Simulation summary

CoPt(001)/LaMg(100) interface / r2SCAN+rVV10 / interfacial work of separation 3.62 J m⁻² / minimum interfacial distance 2.67 Å / contact potential difference 2.71 eV
Fm-3m BaS(100) on Fm-3m SnTe(100), fit 2 / r2SCAN+rVV10 with HSE06 band edges / barrier height for holes going from BaS to SnTe -1.69 eV / barrier height for electrons going from SnTe to BaS 1.12 eV